Calculated properties

Compound; Space group; Method; Formation energy per atom [eV atom⁻¹]
Bi2SnS4; Pnma; DFT-r2SCAN; -0.41
NbGaSn₂; I4̄2d; r2SCAN+rVV10; 0.40
InGeAsS; P63mc; r2SCAN+rVV10; -0.35
Ag₂In₄Se₇; C2; DFT-r2SCAN; -0.59